DFT results

When SrIr2As2 in I4/mmm is calculated with r2SCAN meta-GGA, the net spin moment is 0.00 μB/atom. When SiO₂ (silicon dioxide) in C2/m is calculated with r2SCAN+rVV10, the net spin moment is 0.00 μB/atom. When Cs₂Bi₂Ta₂WO₁₂ in C2/m is calculated with r2SCAN+rVV10, the net spin moment is 0.00 μB/atom. We ran r2SCAN+rVV10 on MgAuTe₂ in P-3m1 and found that its net spin moment is 0.00 μB/atom. We ran r2SCAN meta-GGA on ReCoAu2Al3 in Cmcm and found that its net spin moment is 0.00 μB/atom. We ran r2SCAN meta-GGA on CaCu₂O₄ in P4₂/mmc and found that its net spin moment is 0.00 μB/atom. When Li₂GdSiN₃ in C2/m is calculated with r2SCAN+rVV10, the net spin moment is 0.00 μB/atom. We ran r2SCAN+rVV10 on Mg(BF₄)₂ (magnesium fluoroborate) in P-3m1 and found that its net spin moment is 0.00 μB/atom. When MoGaAl in I4₁md is calculated with HSE06 hybrid DFT, the net spin moment is 0.00 μB/atom. We ran r2SCAN meta-GGA on Ba₁₃Au₁₄As₁₄ in P-3 and found that its net spin moment is 0.00 μB/atom. We ran r2SCAN meta-GGA on CsCu₄As₂ in R-3m and found that its net spin moment is 0.00 μB/atom. We ran r2SCAN meta-GGA on La4Ru in I41/amd and found that its net spin moment is 0.00 μB/atom.